Computed values

compound & case & theory & remark & result \\
\hline
a shorted capacitor of wurtzite ZnO (0001) between Mo(110) electrodes & 8 cation planes thick, bcc Mo strained to fit the film, single domain & r²SCAN+rVV10 & not checked against measurements; an interface reacted & out-of-plane strain in the film's middle (relative to the bulk at the same in-plane lattice) 0.1 % \\
shorted FeCAP made of (001)-oriented Pca21 ZrO$_2$ and (111)-oriented, titanium-terminated TiN electrodes & 8 cation planes thick, rock-salt TiN strained to fit the film, abrupt single-domain model, polarization counted from cubic fluorite, with 1/2 F added for each outermost cation at its top interface, polarized away from the top interface & r²SCAN+rVV10 & not checked against measurements & out-of-plane strain in the film's middle (relative to the bulk at the same in-plane lattice) 0.1 %; mean out-of-plane polar cation-anion offset in the bulk 0.29 Å \\
SrO-terminated SrVO$_3$(001) top electrode / P4mm PbTiO$_3$(001) / SrO-terminated SrRuO$_3$(001) bottom electrode stack in short circuit & 17 cation planes thick, ending in TiO2, cubic perovskite SrRuO3 and cubic perovskite SrVO3 strained to fit the film, abrupt single-domain model, polarized away from the top interface & r²SCAN+rVV10 & not checked against measurements & out-of-plane strain in the film's middle (relative to the bulk at the same in-plane lattice) -3.3 %; mean out-of-plane polar cation-anion offset in the bulk 0.41 Å \\
shorted capacitor of wurtzite Al0.67Sc0.33N (0001) on Pt(111) and under Nb-ended NbN(111) & 8 cation planes thick, ordered alloy with zigzag chains of the rarer cation, fcc Pt and rock-salt NbN strained to fit the film, abrupt single-domain model, polarized toward the top interface & r²SCAN+rVV10 & not checked against measurements; the top electrode is strained by up to 5.0% & out-of-plane strain in the film's middle (relative to the bulk at the same in-plane lattice) -1.2 % \\